Relaxed structures from a DFT study of Be on Al's site at the threading edge (a-type) dislocation in AlN (P63mc)

They can include metastable forms and reference structures, such as a clean host or a free molecule. Learned potentials proposed many of the starting structures, and made any amorphous part.

The defect in the dipole's cell (Al339BeN340, charge +1), relaxed in r2SCAN:
680
Lattice="26.4386 0 -0.0002 1.6211 26.9622 -0.0001 0 0 9.9566" pbc="T T T"
Al 20.687 13.541 0
Al 22.144 16.184 0.003
Al 19.279 16.346 0.001
Be 20.763 18.536 0.129
N 20.887 19.039 1.717
N 8.968 9.064 1.819
N 18.94 0.196 1.897
N 22.209 0.183 1.895
N 15.649 0.319 1.898
N 25.509 0.28 1.895
N 2.394 0.438 1.894
N 12.323 0.518 1.898
N 5.719 0.596 1.896
N 9.018 0.643 1.899
N 20.583 2.826 1.893
N 23.827 2.85 1.892
N 17.338 2.888 1.895
N 0.664 2.955 1.893
N 14.052 3.039 1.897
N 3.981 3.12 1.895
N 7.344 3.31 1.899
N 10.701 3.264 1.899
N 19.014 5.507 1.891
N 22.199 5.483 1.89
N 25.394 5.54 1.891
N 15.811 5.615 1.896
N 2.183 5.675 1.896
N 12.542 5.821 1.903
N 5.48 5.896 1.904
N 8.98 6.248 1.928
N 20.656 8.174 1.884
N 23.725 8.19 1.883
N 17.606 8.26 1.884
N 26.775 8.307 1.883
N 14.615 8.441 1.881
N 3.325 8.507 1.878
N 11.735 8.716 1.857
N 6.188 8.793 1.852
N 19.195 10.922 1.879
N 22.181 10.869 1.878
N 25.162 10.964 1.878
N 16.254 11.112 1.88
N 1.661 11.175 1.878
N 4.566 11.418 1.87
N 13.352 11.359 1.873
N 7.471 11.642 1.855
N 10.465 11.618 1.857
N 20.696 13.563 1.875
N 23.642 13.601 1.873
N 17.786 13.774 1.882
N 26.544 13.846 1.879
N 14.885 14.028 1.879
N 3.022 14.076 1.876
N 11.961 14.24 1.871
N 5.962 14.266 1.869
N 8.965 14.322 1.867
N 22.152 16.19 1.86
N 19.309 16.394 1.883
N 24.986 16.495 1.878
N 1.461 16.741 1.879
N 16.433 16.697 1.884
N 4.427 16.911 1.875
N 13.485 16.89 1.879
N 7.446 16.997 1.874
N 10.48 16.991 1.875
N 23.302 19.164 1.867
N 18.136 19.346 1.883
N 26.19 19.38 1.871
N 2.784 19.536 1.878
N 15.133 19.526 1.883
N 5.868 19.639 1.88
N 12.069 19.637 1.882
N 8.972 19.676 1.881
N 20.472 21.809 1.905
N 23.96 21.853 1.916
N 17.075 22.056 1.901
N 27.336 22.069 1.896
N 4.162 22.22 1.89
N 13.806 22.228 1.894
N 7.384 22.305 1.888
N 10.59 22.311 1.89
N 22.199 24.47 1.9
N 18.882 24.555 1.903
N 25.527 24.562 1.9
N 2.424 24.735 1.894
N 15.546 24.763 1.898
N 5.726 24.882 1.893
N 12.256 24.914 1.895
N 8.995 24.954 1.894
Al 22.169 20.744 2.37
Al 25.734 21.143 2.444
Al 18.949 2.006 2.472
Al 22.207 1.991 2.472
Al 15.67 2.129 2.473
Al 25.484 2.08 2.472
Al 2.354 2.233 2.473
Al 12.346 2.329 2.474
Al 5.69 2.404 2.473
Al 9.016 2.462 2.473
Al 20.6 4.624 2.475
Al 23.807 4.647 2.475
Al 0.598 4.749 2.476
Al 17.389 4.687 2.476
Al 14.142 4.836 2.478
Al 3.873 4.911 2.477
Al 7.247 5.112 2.491
Al 10.814 5.054 2.504
Al 19.102 7.301 2.48
Al 22.194 7.275 2.479
Al 25.287 7.333 2.48
Al 16.042 7.409 2.482
Al 1.909 7.466 2.481
Al 13.049 7.594 2.483
Al 4.893 7.659 2.481
Al 10.204 7.902 2.484
Al 7.693 7.961 2.492
Al 17.668 10.05 2.482
Al 20.673 9.957 2.482
Al 23.698 9.975 2.481
Al 26.695 10.099 2.48
Al 14.719 10.24 2.478
Al 3.199 10.304 2.476
Al 11.82 10.501 2.471
Al 6.094 10.563 2.472
Al 8.961 10.765 2.469
Al 22.178 12.635 2.484
Al 19.186 12.694 2.485
Al 25.159 12.741 2.481
Al 16.258 12.905 2.48
Al 1.639 12.971 2.476
Al 4.552 13.203 2.473
Al 13.355 13.151 2.474
Al 7.477 13.392 2.474
Al 10.443 13.372 2.474
Al 20.677 15.303 2.495
Al 23.65 15.348 2.49
Al 17.778 15.553 2.49
Al 26.527 15.634 2.477
Al 14.892 15.823 2.477
Al 3.002 15.867 2.474
Al 5.961 16.039 2.474
Al 11.954 16.016 2.476
Al 8.961 16.092 2.474
Al 22.123 17.879 2.502
Al 19.396 18.152 2.477
Al 24.865 18.262 2.468
Al 1.337 18.531 2.471
Al 16.55 18.489 2.479
Al 4.36 18.695 2.471
Al 13.561 18.676 2.475
Al 7.43 18.778 2.472
Al 10.508 18.772 2.473
Al 18.667 21.098 2.453
Al 2.583 21.316 2.465
Al 15.378 21.306 2.469
Al 5.798 21.424 2.469
Al 12.169 21.423 2.471
Al 8.986 21.462 2.471
Al 20.528 23.64 2.453
Al 23.88 23.664 2.456
Al 17.164 23.857 2.469
Al 27.241 23.86 2.466
Al 4.11 24.01 2.469
Al 13.864 24.023 2.471
Al 7.374 24.098 2.47
Al 10.614 24.104 2.471
Al 22.193 26.295 2.468
Al 18.896 26.378 2.469
Al 25.497 26.373 2.468
Al 2.387 26.53 2.47
Al 15.571 26.571 2.471
Al 5.707 26.681 2.47
Al 12.268 26.72 2.471
Al 8.996 26.758 2.471
N 10.238 7.822 4.341
N 7.665 7.86 4.341
N 8.959 10.735 4.328
N 22.141 17.882 4.331
N 19.403 18.178 4.339
N 24.883 18.258 4.346
N 18.948 2.025 4.384
N 22.208 2.011 4.382
N 25.485 2.106 4.381
N 15.667 2.152 4.386
N 2.354 2.262 4.383
N 5.693 2.43 4.388
N 12.339 2.355 4.39
N 9.014 2.485 4.39
N 20.601 4.638 4.379
N 17.393 4.701 4.381
N 23.806 4.663 4.378
N 0.593 4.767 4.38
N 3.866 4.932 4.384
N 14.144 4.855 4.386
N 7.253 5.138 4.393
N 10.787 5.094 4.391
N 19.107 7.302 4.372
N 22.194 7.28 4.372
N 25.282 7.335 4.371
N 16.056 7.401 4.37
N 1.892 7.458 4.368
N 4.858 7.632 4.361
N 13.079 7.57 4.364
N 17.663 10.04 4.369
N 20.671 9.955 4.369
N 23.7 9.972 4.369
N 26.699 10.087 4.367
N 14.715 10.222 4.367
N 3.202 10.284 4.365
N 6.097 10.534 4.352
N 11.816 10.474 4.356
N 22.179 12.634 4.367
N 19.178 12.688 4.368
N 25.169 12.729 4.366
N 16.248 12.891 4.369
N 1.65 12.952 4.366
N 13.343 13.13 4.364
N 4.563 13.183 4.361
N 7.482 13.373 4.351
N 10.434 13.353 4.352
N 20.674 15.309 4.367
N 23.657 15.344 4.365
N 17.781 15.551 4.374
N 26.535 15.618 4.366
N 14.887 15.805 4.369
N 3.009 15.851 4.366
N 5.966 16.028 4.362
N 11.948 16.003 4.364
N 8.961 16.083 4.361
N 1.34 18.52 4.369
N 16.554 18.479 4.375
N 4.36 18.691 4.37
N 13.565 18.669 4.373
N 7.43 18.778 4.37
N 10.51 18.77 4.37
N 22.097 20.672 4.393
N 18.68 21.087 4.401
N 25.735 21.133 4.387
N 2.574 21.324 4.382
N 15.39 21.31 4.388
N 5.794 21.436 4.378
N 12.176 21.431 4.381
N 8.988 21.472 4.378
N 20.523 23.661 4.385
N 23.883 23.695 4.383
N 17.164 23.877 4.388
N 27.239 23.884 4.383
N 4.109 24.033 4.382
N 13.865 24.042 4.385
N 7.375 24.118 4.381
N 10.615 24.122 4.382
N 22.192 26.313 4.387
N 18.891 26.402 4.387
N 25.499 26.401 4.383
N 2.388 26.56 4.383
N 15.566 26.597 4.387
N 5.709 26.708 4.384
N 12.265 26.742 4.386
N 8.997 26.781 4.385
Al 12.549 5.828 4.94
Al 5.463 5.902 4.936
Al 8.968 6.303 4.862
Al 8.965 9.004 4.94
Al 20.892 19.055 4.942
Al 23.358 19.088 4.944
Al 18.936 0.225 4.961
Al 22.211 0.214 4.96
Al 25.515 0.316 4.96
Al 15.64 0.352 4.961
Al 2.399 0.471 4.96
Al 12.316 0.546 4.959
Al 5.721 0.622 4.958
Al 9.016 0.666 4.958
Al 20.583 2.848 4.961
Al 17.336 2.911 4.96
Al 23.829 2.875 4.96
Al 0.665 2.983 4.959
Al 3.98 3.147 4.957
Al 14.049 3.065 4.958
Al 7.343 3.334 4.951
Al 10.697 3.295 4.951
Al 19.017 5.518 4.961
Al 22.199 5.495 4.961
Al 15.819 5.625 4.957
Al 25.39 5.552 4.959
Al 2.172 5.686 4.954
Al 20.656 8.171 4.967
Al 23.725 8.188 4.966
Al 17.608 8.253 4.967
Al 26.773 8.298 4.964
Al 14.619 8.425 4.965
Al 3.319 8.488 4.963
Al 11.731 8.682 4.954
Al 6.193 8.752 4.953
Al 19.187 10.909 4.972
Al 22.182 10.858 4.972
Al 25.171 10.948 4.969
Al 16.241 11.092 4.968
Al 1.673 11.152 4.965
Al 13.337 11.333 4.963
Al 4.579 11.391 4.962
Al 7.48 11.611 4.959
Al 10.451 11.587 4.959
Al 20.689 13.55 4.979
Al 23.652 13.581 4.976
Al 17.771 13.755 4.972
Al 26.563 13.817 4.967
Al 14.865 14.001 4.967
Al 3.04 14.05 4.964
Al 5.975 14.244 4.963
Al 11.944 14.217 4.964
Al 8.963 14.305 4.961
Al 22.156 16.182 4.991
Al 19.306 16.398 4.977
Al 25.007 16.464 4.97
Al 1.478 16.716 4.967
Al 16.415 16.672 4.974
Al 4.439 16.895 4.966
Al 13.474 16.871 4.968
Al 7.45 16.988 4.964
Al 10.476 16.98 4.965
Al 18.112 19.327 4.971
Al 26.218 19.362 4.967
Al 2.793 19.533 4.967
Al 15.127 19.519 4.971
Al 5.871 19.642 4.966
Al 12.068 19.636 4.967
Al 8.973 19.678 4.965
Al 20.428 21.874 4.992
Al 24.073 21.943 4.991
Al 17.064 22.088 4.971
Al 27.352 22.101 4.966
Al 4.167 22.241 4.964
Al 13.804 22.247 4.966
Al 7.386 22.322 4.963
Al 10.59 22.326 4.964
Al 22.193 24.504 4.964
Al 18.87 24.596 4.963
Al 25.542 24.61 4.961
Al 2.431 24.77 4.962
Al 15.538 24.794 4.963
Al 5.73 24.91 4.961
Al 12.251 24.937 4.962
Al 8.996 24.976 4.961
N 11.735 8.717 6.836
N 6.188 8.793 6.831
N 8.968 9.064 6.798
N 4.566 11.418 6.848
N 7.471 11.642 6.833
N 10.466 11.618 6.835
N 11.961 14.24 6.849
N 5.962 14.265 6.847
N 8.965 14.322 6.845
N 22.152 16.225 6.849
N 20.904 19.138 6.814
N 23.321 19.154 6.826
N 18.939 0.197 6.875
N 22.21 0.184 6.874
N 15.648 0.321 6.877
N 25.509 0.28 6.872
N 2.394 0.438 6.872
N 12.323 0.518 6.877
N 5.719 0.596 6.875
N 9.018 0.643 6.877
N 20.583 2.826 6.871
N 17.338 2.889 6.873
N 23.827 2.851 6.871
N 0.664 2.956 6.872
N 14.052 3.04 6.876
N 3.981 3.12 6.874
N 7.344 3.31 6.878
N 10.701 3.264 6.878
N 19.014 5.508 6.869
N 22.199 5.483 6.868
N 25.394 5.541 6.869
N 15.811 5.616 6.874
N 2.183 5.675 6.874
N 12.542 5.821 6.881
N 5.48 5.896 6.882
N 8.98 6.248 6.906
N 20.656 8.175 6.862
N 23.725 8.192 6.862
N 17.607 8.262 6.862
N 26.775 8.308 6.861
N 14.615 8.442 6.859
N 3.325 8.507 6.856
N 19.196 10.926 6.857
N 22.181 10.872 6.857
N 25.162 10.967 6.857
N 16.255 11.115 6.858
N 1.661 11.175 6.857
N 13.353 11.359 6.851
N 20.698 13.574 6.852
N 23.64 13.608 6.853
N 17.79 13.78 6.858
N 26.544 13.846 6.858
N 14.886 14.029 6.858
N 3.022 14.076 6.854
N 19.318 16.426 6.856
N 24.992 16.498 6.857
N 1.463 16.74 6.856
N 16.433 16.7 6.863
N 4.428 16.911 6.854
N 13.486 16.89 6.856
N 7.446 16.997 6.853
N 10.481 16.991 6.853
N 18.151 19.342 6.862
N 26.19 19.377 6.855
N 2.784 19.536 6.859
N 15.139 19.525 6.862
N 5.868 19.639 6.859
N 12.071 19.637 6.861
N 8.973 19.676 6.86
N 20.465 21.84 6.895
N 23.981 21.864 6.86
N 17.074 22.057 6.879
N 27.34 22.069 6.869
N 4.163 22.22 6.867
N 13.806 22.228 6.872
N 7.384 22.305 6.867
N 10.59 22.31 6.868
N 22.199 24.473 6.88
N 18.88 24.563 6.882
N 25.53 24.564 6.873
N 2.425 24.735 6.871
N 15.546 24.764 6.876
N 5.726 24.882 6.871
N 12.256 24.914 6.874
N 8.995 24.954 6.872
Al 11.82 10.501 7.45
Al 6.094 10.563 7.45
Al 8.962 10.765 7.447
Al 22.254 20.792 7.405
Al 18.671 21.103 7.45
Al 25.752 21.142 7.446
Al 2.586 21.317 7.447
Al 5.799 21.425 7.448
Al 12.17 21.422 7.45
Al 8.986 21.462 7.449
Al 23.885 23.676 7.446
Al 17.163 23.858 7.45
Al 27.243 23.862 7.447
Al 4.111 24.01 7.448
Al 7.375 24.098 7.449
Al 10.614 24.104 7.45
Al 22.193 26.299 7.449
Al 25.499 26.374 7.449
Al 2.387 26.531 7.449
Al 5.707 26.681 7.449
Al 12.268 26.72 7.45
Al 8.996 26.758 7.449
Al 18.949 2.007 7.451
Al 22.208 1.992 7.451
Al 15.67 2.13 7.452
Al 25.484 2.081 7.451
Al 2.354 2.233 7.451
Al 12.346 2.329 7.452
Al 5.69 2.404 7.451
Al 9.016 2.462 7.452
Al 20.6 4.624 7.454
Al 23.807 4.647 7.454
Al 0.598 4.749 7.454
Al 17.389 4.688 7.454
Al 14.141 4.837 7.457
Al 3.873 4.911 7.456
Al 7.247 5.112 7.47
Al 10.814 5.054 7.482
Al 19.102 7.301 7.459
Al 22.194 7.276 7.458
Al 25.287 7.334 7.458
Al 16.042 7.41 7.46
Al 1.909 7.466 7.459
Al 13.049 7.595 7.461
Al 4.892 7.659 7.46
Al 10.204 7.902 7.462
Al 7.693 7.961 7.47
Al 20.673 9.959 7.46
Al 23.697 9.977 7.46
Al 17.669 10.052 7.46
Al 26.695 10.1 7.458
Al 14.72 10.242 7.456
Al 3.199 10.304 7.455
Al 22.177 12.64 7.463
Al 19.189 12.699 7.462
Al 25.157 12.744 7.46
Al 16.261 12.908 7.457
Al 1.638 12.971 7.455
Al 4.552 13.203 7.452
Al 13.356 13.152 7.453
Al 7.477 13.392 7.452
Al 10.443 13.372 7.453
Al 20.678 15.317 7.47
Al 23.647 15.359 7.467
Al 17.786 15.562 7.459
Al 26.528 15.634 7.459
Al 14.894 15.823 7.458
Al 3.003 15.867 7.453
Al 5.961 16.039 7.453
Al 11.955 16.017 7.454
Al 8.962 16.092 7.453
Al 22.11 17.911 7.526
Al 19.419 18.168 7.514
Al 24.867 18.26 7.479
Al 1.338 18.528 7.455
Al 16.558 18.489 7.467
Al 4.36 18.694 7.451
Al 13.564 18.675 7.455
Al 7.43 18.778 7.451
Al 10.509 18.772 7.452
Al 15.378 21.306 7.45
Al 20.525 23.653 7.456
Al 13.864 24.023 7.45
Al 18.895 26.382 7.45
Al 15.57 26.572 7.45
N 25.282 7.335 9.349
N 16.055 7.4 9.348
N 1.892 7.458 9.346
N 4.858 7.632 9.339
N 13.078 7.569 9.342
N 10.238 7.822 9.32
N 7.664 7.861 9.32
N 17.662 10.038 9.347
N 20.671 9.954 9.347
N 23.7 9.971 9.346
N 26.698 10.089 9.345
N 14.713 10.22 9.345
N 3.201 10.286 9.343
N 6.096 10.534 9.33
N 11.815 10.474 9.334
N 8.959 10.735 9.306
N 22.179 12.631 9.345
N 19.175 12.681 9.345
N 25.166 12.733 9.344
N 16.242 12.883 9.346
N 1.645 12.956 9.345
N 13.341 13.131 9.343
N 4.56 13.184 9.34
N 7.481 13.374 9.329
N 10.433 13.353 9.33
N 20.668 15.292 9.341
N 23.648 15.351 9.338
N 17.76 15.526 9.343
N 26.518 15.63 9.347
N 14.886 15.807 9.349
N 3.001 15.853 9.345
N 5.962 16.028 9.34
N 11.948 16.004 9.342
N 8.959 16.083 9.339
N 22.044 17.908 9.347
N 24.795 18.29 9.347
N 4.35 18.691 9.349
N 7.428 18.778 9.348
N 10.51 18.771 9.349
N 18.948 2.023 9.362
N 22.208 2.01 9.361
N 15.668 2.15 9.364
N 25.486 2.106 9.36
N 2.355 2.262 9.361
N 5.693 2.43 9.367
N 12.339 2.355 9.368
N 9.014 2.485 9.368
N 20.601 4.637 9.357
N 17.393 4.7 9.359
N 23.806 4.662 9.357
N 0.593 4.768 9.358
N 3.866 4.932 9.363
N 14.144 4.854 9.364
N 7.253 5.138 9.371
N 10.787 5.093 9.37
N 19.107 7.301 9.35
N 22.194 7.279 9.35
N 19.396 18.11 9.365
N 1.311 18.523 9.35
N 16.572 18.485 9.357
N 13.57 18.67 9.352
N 22.404 20.89 9.363
N 18.683 21.089 9.376
N 25.743 21.152 9.37
N 2.573 21.326 9.362
N 15.392 21.312 9.367
N 5.794 21.436 9.357
N 12.177 21.431 9.359
N 8.987 21.472 9.356
N 20.531 23.639 9.379
N 23.898 23.713 9.365
N 17.165 23.875 9.367
N 27.242 23.887 9.362
N 4.109 24.032 9.36
N 13.865 24.042 9.363
N 7.375 24.117 9.359
N 10.615 24.122 9.36
N 22.19 26.313 9.366
N 18.894 26.395 9.368
N 25.503 26.402 9.363
N 2.389 26.56 9.361
N 15.566 26.595 9.366
N 5.709 26.708 9.362
N 12.265 26.742 9.364
N 8.997 26.78 9.363
Al 8.968 6.303 9.84
Al 18.936 0.222 9.939
Al 22.212 0.212 9.938
Al 15.642 0.347 9.939
Al 25.515 0.315 9.938
Al 2.399 0.471 9.938
Al 12.317 0.545 9.937
Al 5.721 0.622 9.937
Al 9.016 0.665 9.936
Al 20.583 2.847 9.939
Al 17.336 2.91 9.939
Al 23.829 2.874 9.938
Al 0.665 2.983 9.937
Al 3.981 3.147 9.935
Al 14.049 3.064 9.936
Al 7.343 3.334 9.929
Al 10.697 3.295 9.929
Al 19.017 5.517 9.939
Al 22.199 5.494 9.939
Al 15.819 5.623 9.935
Al 25.39 5.552 9.937
Al 2.172 5.686 9.932
Al 12.549 5.827 9.918
Al 5.463 5.903 9.914
Al 20.656 8.17 9.945
Al 23.725 8.187 9.944
Al 17.607 8.251 9.945
Al 26.773 8.299 9.942
Al 14.618 8.423 9.943
Al 3.319 8.489 9.941
Al 11.731 8.682 9.932
Al 6.193 8.753 9.932
Al 8.965 9.004 9.918
Al 19.186 10.904 9.95
Al 25.17 10.95 9.947
Al 16.239 11.087 9.946
Al 1.671 11.154 9.943
Al 13.337 11.333 9.941
Al 4.578 11.392 9.94
Al 7.479 11.611 9.937
Al 10.45 11.587 9.937
Al 26.557 13.825 9.945
Al 14.865 14.002 9.944
Al 3.038 14.052 9.943
Al 5.974 14.245 9.941
Al 11.943 14.218 9.942
Al 8.962 14.305 9.94
Al 24.983 16.489 9.947
Al 1.467 16.72 9.946
Al 16.418 16.676 9.948
Al 4.434 16.896 9.944
Al 13.474 16.873 9.947
Al 7.447 16.988 9.943
Al 10.475 16.98 9.944
Al 23.201 19.171 9.93
Al 26.171 19.373 9.939
Al 2.777 19.533 9.944
Al 15.138 19.52 9.948
Al 5.866 19.641 9.943
Al 12.07 19.636 9.945
Al 8.972 19.678 9.943
Al 20.488 21.798 9.945
Al 23.985 21.916 9.947
Al 17.076 22.08 9.944
Al 27.342 22.1 9.944
Al 4.165 22.24 9.942
Al 13.806 22.246 9.944
Al 7.386 22.321 9.941
Al 10.59 22.325 9.942
Al 22.2 24.497 9.938
Al 18.878 24.58 9.941
Al 25.538 24.604 9.94
Al 2.431 24.77 9.94
Al 15.54 24.791 9.941
Al 5.73 24.909 9.94
Al 12.252 24.936 9.94
Al 8.996 24.976 9.939
Al 22.182 10.856 9.95
Al 23.648 13.586 9.953
Al 17.763 13.74 9.95
Al 18.166 19.325 9.952
